CdBeO2 (No. 113) / r²SCAN / atomic volume: 10 A^3/atom
MnAlF7 (No. 20) / r2SCAN+U / shear modulus μ: 34 GPa / Young's modulus: 80 GPa
CoAu2Te5 (No. 10) / r2SCAN+rVV10 / atomic volume: 24 A^3/atom
AlGe5Bi2 (No. 12) / r2SCAN+rVV10 / mass per unit volume: 6.49 g/cm^3 / energy above the lowest-energy combination of other phases: 63 meV/atom / cohesive energy: 3.58 eV per atom / total DOS at the Fermi energy: 0.22 per eV per atom
SrNiIn2O5 (Pbam) / r2SCAN+U / computed band gap Eg: 1.8 eV
Fe2Ga3Al5 (Pc) / r²SCAN / net spin moment: 0.0 μB per atom
Hf2CuSi3 (No. 11) / r²SCAN / mass per unit volume: 9.24 g/cm^3 / energy above the lowest-energy combination of other phases: 99 meV/atom / cohesive energy: 5.62 eV per atom / total DOS at the Fermi energy: 0.31 per eV per atom
Rh2RuTe6 (No. 8) / r2SCAN+rVV10 / computed band gap Eg: 0.0 eV
Li2AuF6 (P42/mnm) / r²SCAN / largest atomic magnetic moment: 0.40 μ_B / Js: 0.00 T / energy gain of the FM state over the most stable alternative spin configuration: -28.4 meV per magnetic atom
Ti5Mn7N2 (No. 119) / r²SCAN (remark: the magnetic order is undecided) / largest atomic magnetic moment: 3.02 μ_B / Js: 0.00 T / magnitude of the spin polarization at the Fermi level: 0.00 %
HfV6Rh (No. 129) / r²SCAN / net spin moment: 0.0 μB per atom
Sr2OTe (No. 129) / r²SCAN / atomic volume: 27 A^3/atom
InW2N5 (No. 63) / r²SCAN / net spin moment: 0.0 μB per atom
NbMnP (No. 62) / r²SCAN / shear modulus μ: 119 GPa / Young's modulus: 294 GPa
TiMn2GaC2 (No. 194), j: 0.5, double counting: fixed, bands: r2scan, kelvin: 600 / r2SCAN+DMFT at 600 K with J = 0.5 eV and a fixed double counting, paramagnetic / paramagnetic DMFT band gap: 0.0 eV / maximum persistent local magnetic moment along one axis in the paramagnetic state (DMFT): 0.70 μ_B / largest single-axis instantaneous local moment from dynamical mean-field theory: 1.93 μ_B
ZrTi3CrMn3Fe4 (Cm), (11-2) surface / r²SCAN / E_surf: 2.4 J m-2